crystal, symmetry, system, functional, remark, result
"dissociative electron ionization of gaseous Co(SiCl3)(CO)2 to CO, rearranged Co(SiCl3)(CO)⁺ and 2e⁻", -, -, PBE0-D3(BJ)//ωB97X-D3(BJ), not checked against measurements; a ground state's spin is unsure, minimum energy thermochemically required for the reaction at 0 K 8.55 eV
isolated AlN(0001) slab of 2 cation planes built from the P6_3mc wurtzite phase, -, "2×2 cell, with 3 × (OH⁻ added on the positive face and H⁺ added on the negative face) per 33 Å² cell, faces named by its polarization as cut", r2SCAN+rVV10, "not checked against measurements; the film left that phase as it relaxed, and what it became depends on the search; the phase may yet survive in DFT", cation layer 1 effective coordination number (layers numbered from the +P face) 4.4; cation layer 2 effective coordination number (layers numbered from the +P face) 3.9
amorphous In2O3 (a-In2O3), -, "In atom (neighbours O at 2.21, 2.23, 2.26, 2.27 and 2.32 Å; H at 1.86 Å; nearest metal In at 3.32 Å; 1.86 Å from the defect) at an O vacancy holding one H (charge +1; as H on metal; the missing O was bonded to 3 In; nearest metals In at 2.3 Å, In at 2.7 Å, In at 2.8 Å, In at 2.8 Å and In at 3.6 Å)", r2SCAN ΔSCF, "not checked against measurements; a learned potential made the glass; without the cell's charged background, about 0.2 eV higher per unit of positive charge", indium 3d core-level binding energy minus its mean value in the film without defects 0.13 eV
Si-H cleavage by H2O(l) in Si(SiH3)(OH)2-H (cluster model for Si), -, "3 further explicit waters, in pure water, associative path", ωB97M-V/C-PCM//B3LYP-D4, this method missed its lab check, "effective activation Gibbs energy at 25 °C (maximum rise above the lowest preceding minimum, reactants included) 100.5 kJ/mol; log10 of the per-bond transition state theory rate in s⁻¹ at 25 °C in pure H2O -4.8"
adlayer of NiCp on Ni/Si-terminated NiSi(111), -, 1.54 nm² cell, RPBE//rev-vdW-DF2, "not checked against measurements; at best metastable in rev-vdW-DF2; a forced packing, past saturation; lies above a mixture of thinner and denser layers in rev-vdW-DF2", "adlayer formation energy per adsorbate at 4.5/nm², with bulk Ni, gaseous CH4 and gaseous H2 as reference states 6.79 eV"
CsCl-type RhHf, -, r2SCAN structure, PBEsol + Boltzmann transport with a constant relaxation time, the same calculation in r2SCAN missed its lab check on Hall coefficients for a constant mean free path; the lattice has imaginary phonons at 295 K in one or more functionals, weak-field ordinary Hall coefficient at 295 K -0.809 ×10⁻¹⁰ m³/C
aqueous [VOF2(H2O)3]⁺/[VOF2(H2O)3] redox couple, -, -, r2SCAN-D4/SMD//B3LYP-D4 with no outer waters and a literature proton hydration energy, the same calculation in ωB97M-V/SMD missed its lab check; the method's mean absolute error on like measurements is 0.26 V, E° vs SHE 1.00 V
gas-phase dissociative ionization e⁻ + SiCl3(NEt2) → SiCl2(NEt2)⁺ + Cl + 2 e⁻, -, -, PBE0-D3(BJ)//ωB97X-D3(BJ), not checked against measurements, minimum energy thermochemically required for the reaction at 0 K 11.21 eV
P-4m2 phase of Si3Ge with boron substituted for 0.694% of its silicon atoms (2.5×10²⁰ dopants per cm³), -, "ordered alloy, periodic array of neutral dopants, site beside 4 Si, at the undoped r2SCAN lattice, site symmetry -42m, no spin-orbit coupling", LAK on r2SCAN geometries, "not checked against measurements; another form is close in energy, and other methods may prefer it", "Fermi velocity relative to that of the undoped band, corrected for supercell zone folding 0.99; unfolded spectral weight at the Fermi level 99 %; B character of the band at the Fermi surface 0.9 %; contribution of the replaced host atom to the band at the Fermi surface before doping 0.4 %"
HMe-amd adsorbed on Si-terminated MnP-type RhSi(011) (axes b < a < c), -, "HMe-amd: N,N'-dimethylacetamidine", r2SCAN+rVV10//rev-vdW-DF2, the same calculation in rev-vdW-DF2 missed its lab check on binding energies, "ΔG_ads (harmonic approximation, 200 °C, 10 Pa) -0.92 eV; ΔG_ads (harmonic approximation, 300 °C, 10 Pa) -0.64 eV; ΔG_ads (harmonic approximation, 400 °C, 10 Pa) -0.37 eV"
epitaxial Hf strained to the in-plane lattice of Mo(100), -, 2 monolayers, r2SCAN+rVV10, the slab's magnetism may be an artefact, E_vac − E_F 4.27 eV; shortest bond from the contact layer to a substrate Mo atom 2.88 Å; mean Bader charge per first-layer atom 0.80 e; magnitude of the topmost atomic layer's Hirshfeld magnetic moment per atom (spin only) 0.59 Bohr magnetons; top-layer d-band centroid relative to the Fermi energy 1.92 eV
surface reaction ScBr3(ads) + Al(ads) → ScBr2(ads) + AlBr(ads) on Al/Sc-terminated Al3Sc(111), -, -, r2SCAN+rVV10//rev-vdW-DF2, the same calculation in rev-vdW-DF2 missed its lab check, energy barrier measured from the isolated adsorbed reactants 0.95 eV
(0001) surface of rhenium carrying 3.8 F per nm² on the terrace, -, "etch step *ReF3 + *F → ReF4(g) (the Re is an adatom, and takes F from the terrace), 1.05 nm² cell", r2SCAN+rVV10, not checked against measurements; a structure isn't fully relaxed; the open-shell product is less sure; the path was followed in a higher electronic state, "highest overall barrier between any state and a later state, with the desorption step counted 4.38 eV"
vapor-phase elimination of atomic Cl from GeCl3(NC4H8) to give GeCl2(NC4H8), -, ligand: pyrrolidino, r2SCAN-D4//ωB97X-D3(BJ), not checked against measurements, bond dissociation energy at 0 K 3.66 eV
wet-chemical Si-H bond oxidation by aqueous H2O2 in a Si(GeH3)(SiH3)(OH)-H cluster representing SiGe, -, "3 further explicit waters, etchant at 1 mol/L, a second alternative to the lowest path found, one-step oxidation", ωB97M-V/C-PCM//B3LYP-D4, "this method missed its lab check; probably too high, as this functional overestimates saddles with a long O-O bond", "effective activation Gibbs energy at 25 °C (maximum rise above the lowest preceding minimum, reactants included) 165.2 kJ/mol"
NaCl, Fm-3m, "(111) surface, 16.2 Å slab, with a stepped cut in a cell of 7.92 × 7.92 Å at 60°, on one of the slab's two faces, for the Cl atom 1.31 Å below the outermost atom", r2SCAN, may depend on the slab's thickness, Bader effective charge Q -0.88 e; shortest Cl-Na interatomic distance 2.583 Å